First-principles data

Compound; Space group; Case; Theory; Remark; Result
NbSSe; P63mc; sheet, 2L; PBE+D3(BJ); doubtful; WF 5.9 eV
TiBi2AlO6; R-3; -; DFT (PBE); -; electronic density of states near the Fermi level (within about 0.2 eV) 0.323 states/eV per atom